* monoclinic Pd3Sn4 (space group No. 12): SevenNet-0 (machine-learned potential) Hill-averaged shear modulus GH 17.78 GPa, modulus of elasticity (Hill average) 49.96 GPa, ν_VRH 0.405, longitudinal acoustic velocity (polycrystalline average) 3.549 km s⁻¹, aggregate shear-wave velocity VS 1.419 km s⁻¹, Debye temperature derived from elastic moduli 172.6 K
* cubic Zr6InBi (space group No. 200): PET-MAD-S 1.6 (machine-learned potential) Hill-averaged shear modulus GH 48.94 GPa, modulus of elasticity (Hill average) 124.8 GPa, c11 171.6 GPa, c12 52.71 GPa, c44 42.96 GPa, ν_VRH 0.275
* orthorhombic Zr2TaVGe2 (space group No. 71): MACE-MPA-0 (machine-learned potential) Hill-averaged shear modulus GH 69.25 GPa, modulus of elasticity (Hill average) 178.7 GPa, ν_VRH 0.290, longitudinal acoustic velocity (polycrystalline average) 5.199 km s⁻¹, aggregate shear-wave velocity VS 2.828 km s⁻¹, Debye temperature derived from elastic moduli 359.1 K
* orthorhombic MgHfPd2 (space group No. 65): PET-MAD-S 1.6 (machine-learned potential) Hill-averaged shear modulus GH 38.45 GPa, modulus of elasticity (Hill average) 102.5 GPa, ν_VRH 0.333, longitudinal acoustic velocity (polycrystalline average) 3.937 km s⁻¹, aggregate shear-wave velocity VS 1.970 km s⁻¹, Debye temperature derived from elastic moduli 253.8 K
* Hg3Zn3Se4Te2 (space group P3m1): PET-OMAD-S (machine-learned potential) Hill-averaged shear modulus GH 18.11 GPa, modulus of elasticity (Hill average) 48.58 GPa, c11 78.90 GPa, c12 36.81 GPa, c13 34.45 GPa, c33 90.32 GPa
* PbSrPBr (space group R3m): PBEsol Hill-averaged shear modulus GH 15.36 GPa, modulus of elasticity (Hill average) 38.81 GPa, c11 62.66 GPa, c12 17.79 GPa, c13 16.73 GPa
* hexagonal Sc3Ti3FeBiSb (space group No. 189): SevenNet-0 (machine-learned potential) Hill-averaged shear modulus GH 25.20 GPa, modulus of elasticity (Hill average) 67.53 GPa, frequency of the highest optical mode at Γ in the computed cell 334.9 1/cm, relative energy vs. P-6 ordering 0.736 meV/atom, ν_VRH 0.340, longitudinal acoustic velocity (polycrystalline average) 4.129 km s⁻¹
* Sr2RhFeSi2 (space group P-4m2): SevenNet-l3i5 (machine-learned potential) Hill-averaged shear modulus GH 8.26 GPa, modulus of elasticity (Hill average) 20.06 GPa, c11 76.35 GPa, c12 20.89 GPa, c13 0.33 GPa, c33 1.47 GPa
* tetragonal MnAu5Sb (space group No. 123): PBEsol Hill-averaged shear modulus GH 26.27 GPa, modulus of elasticity (Hill average) 73.54 GPa, c11 144.2 GPa, c12 115.7 GPa, c13 108.0 GPa, c33 148.5 GPa
* tetragonal Ti4RuAu (space group No. 123): MACE-MPA-0 (machine-learned potential) Hill-averaged shear modulus GH 65.04 GPa, modulus of elasticity (Hill average) 171.3 GPa, c11 267.2 GPa, c12 94.08 GPa, c13 124.3 GPa, c33 192.6 GPa
* Cd6Au (space group R-3): SevenNet-l3i5 (machine-learned potential) Hill-averaged shear modulus GH 7.51 GPa, modulus of elasticity (Hill average) 21.41 GPa, c11 85.31 GPa, c12 61.40 GPa, c13 41.17 GPa, c33 40.76 GPa
* orthorhombic CeCuHf2N4 (space group No. 63): PET-OMat-S (machine-learned potential) Hill-averaged shear modulus GH 126.7 GPa, modulus of elasticity (Hill average) 313.4 GPa, ν_VRH 0.237, longitudinal acoustic velocity (polycrystalline average) 5.947 km s⁻¹, aggregate shear-wave velocity VS 3.490 km s⁻¹, Debye temperature derived from elastic moduli 498.9 K
* LuNiGa5 (space group P4/mmm): SevenNet-0 (machine-learned potential) Hill-averaged shear modulus GH 21.34 GPa, modulus of elasticity (Hill average) 58.28 GPa, c11 105.7 GPa, c12 51.03 GPa, c13 57.58 GPa, c33 106.9 GPa
* rhombohedral CoPd2Pt4 (space group No. 160): EAM (force field) Hill-averaged shear modulus GH 66.94 GPa, modulus of elasticity (Hill average) 184.8 GPa, c11 372.5 GPa, c12 220.0 GPa, c13 198.5 GPa, c33 346.8 GPa
* NaMgAsI6 (space group P312): SevenNet-l3i5+D3(BJ) (machine-learned potential) Hill-averaged shear modulus GH 9.33 GPa, modulus of elasticity (Hill average) 24.55 GPa, c11 38.48 GPa, c12 17.76 GPa, c13 14.03 GPa, c33 32.69 GPa
* tetragonal ReNi4Pd2Zn (space group No. 115): MACE-MPA-0 (machine-learned potential) Hill-averaged shear modulus GH 82.77 GPa, modulus of elasticity (Hill average) 216.3 GPa, c11 278.0 GPa, c12 160.9 GPa, c13 145.0 GPa, c33 233.0 GPa